Calculated properties

At the hybrid DFT (HSE06) level, interstitial Si near the interface of SiO2 on Si3N4 (2.4 Å into the amorphous Si3N4 from interface 1, bonded to 2 N + 1 O + 1 Si at charge +2, bonded to 2 N + 1 Si at charge -2) (remark: one site in one model; a metastable level; includes a wider rearrangement of the stack; the defect moves or rebonds away from this site; its depth differs with its charge; this method missed its lab check) shows an energy of the vertical -1 → -2 charge transition level measured from the valence band edge of amorphous Si3N4 of 4.12 eV, an energy gained by relaxing the defect in charge state -2 from the geometry of charge state -1 of 0.84 eV, an energy of the vertical -2 → -1 charge transition level measured from the valence band edge of amorphous Si3N4 of 2.41 eV, an energy gained by relaxing the defect in charge state -1 from the geometry of charge state -2 of 0.87 eV and a ΔQ between the relaxed geometries of charge states -1 and -2 of 2.3 amu^½ Å.